compound & system & theory & remark & result \\
\hline
reaction Ru(C2H5)Cp(CO)2* → Ru(cyclo[CCHCHCHCH])(C2H5)(CO)2* + H* on Ru(0001) precovered with 7.5 H per nm² & cell cross-section 1.59 nm^2 & RPBE//rev-vdW-DF2 & - & activation energy from the adsorbed reactant 0.50 eV; transition-state energy relative to the gas-phase reactant 0.46 eV; transition-state energy relative to that on the clean surface, both referenced to the gas phase 0.31 eV \\
lithium and titanium co-doped zinc blende AlN, 4.17 at.% Li and 8.33 at.% Ti on the cation sublattice & zero stress, one Al42Ti4Li2N48 special quasirandom structure (SQS) & DFT (PBEsol) & not checked against measurements & cell length a 4.401 Å \\
bare W(110) & reaction N2H4 → NHNH2* + H* (dissociative adsorption), 1.13 nm² cell & RPBE//r2SCAN+rVV10 & r2SCAN+rVV10 missed its lab check on barriers & forward reaction barrier from the adsorbed state 0.71 eV; saddle-point energy relative to the separated reactants -0.31 eV; reverse reaction barrier 1.89 eV \\
hydroxylated monoclinic HfO2 (-111) slab, 2.3 terminal OH and 2.3 bridging OH per nm², 3.1 OH per nm² replaced by Cl & 1.31 nm^2 surface supercell & r2SCAN+rVV10 & from a provisional projection & arithmetic mean of the Cl-Hf ICOHP over added Cl atoms bonded to 2 Hf -2.80 eV; mean Cl-Hf bond order (ICOBI) for added Cl bonded to 2 Hf 0.43 \\